[PBEsol+U] tetragonal Hg7S5Se2 [I-4m2, No. 119]: calculated VBM–CBM gap = 0.0 eV
[PBE] wurtzite boron nitride, (0001) plane strained biaxially by +1.5%: electron band mass = 0.42 mₑ
[PBEsol] hexagonal Ta2NbN3 [P-6, No. 174], (10-10) plane strained biaxially by -1%: volume = 11 Å3/atom
[PBE+D3(BJ)] 3R-WS2 [R3m], at 0.5 GPa: volumetric strain = -0.964 %
[LDA] tetragonal Co3Cu3Sb2 [P4mm, No. 99] (remark: doubtful): enthalpy of formation = 0.1 eV atom⁻¹
[PBEsol] rhombohedral In3Ga2P5 [R3m, No. 160]: calculated lowest direct bandgap = 0.571 eV
[PW91] antiperovskite Mn3GaC, antiferromagnetic order between adjacent (111) planes: magnetization M = 0.0 μ_B/atom [observed: Mn3GaC (cubic perovskite, Pm-3m): saturation moment per atom 0.852 μB (ferromagnetic cubic phase)]
[SCAN] cubic BaTiO3 [Pm-3m] (remark: doubtful): mh* (harmonic average over directions) = 1.193 mₑ
[PET-OMAD-S+D3(BJ) (machine-learned potential)] rhombohedral CdPSe3 [R-3, No. 148], (0001) plane strained biaxially by -2%: volume = 22 Å3/atom
[LDA] CuPt-ordered InGaSb2 [R3m, No. 160]: volume = 31 Å3/atom
[r2SCAN] LiGaTe2 (lithium gallium telluride), sheet (remark: doubtful): electronic density of states near the Fermi level (within about 0.2 eV) = 0.278 states/eV per atom
[PBE] monoclinic InGaSnO5 [P2/m, No. 10], (001) plane strained biaxially by -3%: volume = 13 Å3/atom